First-principles data

According to DFT (r2SCAN), Hf5NbC6 (P-3m1) has a density of 11.93 g/cm³, an energy above competing phases of 9 meV/atom, a cohesive energy of 8.01 eV/atom and a states at Fermi level of 0.20 per eV per atom. At the RPBE level, PdNi₂Ta(001) surface (P2₁/m, #11) (remark: on (001), next to Ta) shows a barrier to splitting gaseous H2 in RPBE of 0.34 eV and a transition-state energy for splitting H2 in RPBE of 0.34 eV. At the the study of adsorption in HSE06 (starting from r²SCAN's structures) level, Cu₂SrO₄(001) surface (I4₁/a, #88) (slab: large) shows an adsorption energy of O by HSE06 of 2.83 eV. At the r²SCANh level, Mg8Be8PbSn15P32 (I-4) shows a volume of 22 Å³ per atom. According to r²SCAN+D4, the (001) surface of Nb2Sb3S4 (P21/m) has a work function of 6.1 eV. According to r²SCAN+rVV10, Zn₂AsCl(211) surface (I4̄2d, #122) has a surface energy of 0.5 J/m². According to DFT (PBEsol), Sn₅PbPt₃ (Imm2, #44) has a theoretical band gap of 0.0 eV. According to DFT (r2SCAN), Al₂FeTe₄ (I4̄, #82) has a bulk modulus of 32 GPa. At the r²SCAN+rVV10 level, Nowotny–Juza MgLiAs shows a magnetic moment of 0.0 μB per atom. At the DFT (r2SCAN) level, AgMg₃La₈Si₈ (P4/m, #83) shows a magnetic moment of 0.0 μB per atom. At the DFT (r2SCAN) level, the (0001) surface of Ta3C2 (P-3m1) (remark: perhaps lowered by a distortion) shows a surface energy of 2.5 J/m². At the r²SCAN+rVV10 level, In₃₂GeBi₃₀Te (Cm, #8) shows a volume of 30 Å³ per atom. According to PBEsol, at the ground state's structure, Y₃K₂BO₄N₂ (R3̄m, #166) has an estimated depth of Ce³⁺'s 5d level below the conduction band of 0.61 eV. At the DFT (r2SCAN) level, Ti10C9Sb2 (P-3m1) shows a magnetic moment of 0.0 μB per atom. According to DFT (r2SCAN), W₄Y₉LiO₂₄(011̄) surface (P1̄, #2) (remark: may be polar) has a surface energy of 1.0 J/m². According to DFT (r2SCAN), ZrMg₂Ca₂Si₃O₁₂ (I4₁/acd, #142) has a magnetic moment of 0.0 μB per atom.